First-principles data

1. Ca4MgSe5 (space group R-3m, no. 166): r²SCAN+rVV10 formation energy -2.15 eV per atom